First-principles data

r2SCAN+D3(BJ) predicts that tetragonal GaAl2P2As (I-4m2, #119) ((001)-plane biaxial strain: +1.5%) has a theoretical band gap of 1.71 eV.
DFT (PBEsol) gives orthorhombic GaSeS (Pmna, #53) (remark: doubtful: it relaxed to a cell whose proportions differ from the given one's by over 8%) a volume of 23.2 Å³/atom.
r2SCAN+D3(BJ) gives chalcopyrite zinc tin nitride ((001)-plane biaxial strain: -1%) an energy relative to the unstrained cell of 1.460 meV/atom and a mean in-plane stress, positive in tension of -1.775 GPa.
DFT (r2SCAN) gives tetragonal SrPtGe3 (I4mm, #107) (5 GPa) a volume of 19.6 Å³/atom.
mBEEF gives orthorhombic ordered Mg0.5Hg0.25Zn0.25Te0.5Se0.5 (Pmm2, #25) a hole mass (harmonic mean over directions) of 0.306 m_e and an energy of mixing from Mg2HgZnTe4 and Mg2HgZnSe4 in the Pmm2 structure of 17.64 meV/atom.
DFT (r2SCAN) predicts that orthorhombic Ba2Cd2Au4ZnAg (C222, #21) has a lowest optical phonon at the zone centre (negative if imaginary) of 25.26 cm⁻¹.
DFT (LDA) predicts that MgRuIrGa (F-43m) has a volume of 13.6 Å³/atom.
DFT (PBEsol) gives CaN2 (I4/mmm) a phonon-limited resistivity at 300 K of 14.9 μΩ cm.